Rh<sub>4</sub>Co in R-3m, (11-20) facet, film 5.3 angstroms in thickness by PBEsol → average DOS within approximately ±0.2 eV of the Fermi level 1.864 states/eV per atom, spin polarisation in the vicinity of the Fermi level -3.42 %, maximum local spin moment 1.943 μB
LaPdGa in P-6m2, Al<sub>Ga</sub> center, 1/12 substitution by PBEsol → substitutional energy 0.32 eV
ordered Cs<sub>0.5</sub>K<sub>0.5</sub>O in C2/c, Ba<sub>K</sub> center, 1/8 substitution by MACE-MPA-0 (machine-learned potential) → substitutional energy -1.55 eV
NbW<sub>3</sub>Mo<sub>2</sub>C<sub>3</sub> in P3m1 by LDA → average DOS within approximately ±0.4 eV of the Fermi level 0.442 states/eV per atom
ordered Mg<sub>0.25</sub>Zn<sub>0.75</sub>S<sub>0.5</sub>Te<sub>0.5</sub> in Pm by r²SCAN → average volume per atom 24.6 Å3/atom
Zr<sub>3</sub>AuC in Cmcm, (110) facet, film 12.9 angstroms in thickness by HSE06 → average DOS within approximately ±0.2 eV of the Fermi level 0.463 states/eV per atom
CdTe in P42/mnm, (101) surface, 11.9 Å film by vdW-DF-cx → calculated minimum direct energy gap 1.552 eV; vs measured: bulk CdTe (F-43m): band gap 1.5 eV (bulk)
Hg4Zn3Se2Te5 in Cm, In substituting for Hg (site 3 of 4), 1 in 12 by r²SCAN → substitutional energy -0.23 eV